Relaxed structures from a DFT study of the reaction (CH3)3CNH2* → CH3C(CH2)(CH3)NH2* + H* on Mo(110) precovered with 5.3 Br per nm²

They can include metastable forms and reference structures, such as a clean host or a free molecule. Learned potentials proposed many of the starting structures, and made any amorphous part.

A slab (Br6Mo64), relaxed in rev-vdW-DF2 with the first 32 atoms held:
70
Lattice="10.9074 0 0 -3.6358 10.2836 0 0 0 25" pbc="T T F"
Mo 0 0 6
Mo 2.727 0 6
Mo 5.454 0 6
Mo 8.181 0 6
Mo -0.909 2.571 6
Mo 1.818 2.571 6
Mo 4.545 2.571 6
Mo 7.272 2.571 6
Mo -1.818 5.142 6
Mo 0.909 5.142 6
Mo 3.636 5.142 6
Mo 6.363 5.142 6
Mo -2.727 7.713 6
Mo 0 7.713 6
Mo 2.727 7.713 6
Mo 5.454 7.713 6
Mo 0.909 1.285 8.226
Mo 3.636 1.285 8.226
Mo 6.363 1.285 8.226
Mo 9.089 1.285 8.226
Mo 0 3.856 8.226
Mo 2.727 3.856 8.226
Mo 5.454 3.856 8.226
Mo 8.181 3.856 8.226
Mo -0.909 6.427 8.226
Mo 1.818 6.427 8.226
Mo 4.545 6.427 8.226
Mo 7.272 6.427 8.226
Mo -1.818 8.998 8.226
Mo 0.909 8.998 8.226
Mo 3.636 8.998 8.226
Mo 6.363 8.998 8.226
Mo 1.835 2.57 10.439
Mo 4.575 2.574 10.441
Mo 7.257 2.581 10.444
Mo 3.641 5.138 10.439
Mo 6.37 5.112 10.441
Mo -0.019 7.726 10.44
Mo 5.46 7.697 10.439
Mo 2.724 0 10.471
Mo -0.902 2.576 10.475
Mo -1.817 5.145 10.466
Mo 0.899 5.152 10.467
Mo -2.728 7.716 10.471
Mo 2.714 7.719 10.467
Mo -3.618 10.271 10.538
Mo 1.816 10.282 10.466
Mo 4.543 10.275 10.475
Mo 9.006 1.345 12.544
Mo 3.603 1.317 12.553
Mo 0.116 3.781 12.616
Mo 2.731 3.864 12.585
Mo 5.397 3.897 12.584
Mo -0.88 6.402 12.649
Mo 1.82 6.426 12.572
Mo 4.54 6.422 12.585
Mo 7.232 6.448 12.553
Mo 3.746 8.915 12.616
Mo 0.944 8.979 12.649
Mo 6.344 1.27 12.707
Mo 8.189 3.88 12.707
Mo -1.68 8.902 12.703
Mo 0.869 1.316 12.767
Mo 6.321 9.027 12.768
Br 2.511 0.442 14.756
Br 9.976 0.658 14.805
Br 6.532 3.095 14.761
Br -1.037 4.704 14.76
Br 7.695 7.769 14.756
Br 2.491 9.695 14.76
